| Formula | Space group | Method | Density [g/cm³] | Energy above competing phases [meV/atom] | Cohesive energy [eV/atom] | States at Fermi level [per eV per atom] |
|---|---|---|---|---|---|---|
| Zr₅TiO₂ | Pmm2 | r2SCAN | 6.53 | 23 | 6.36 | 0.47 |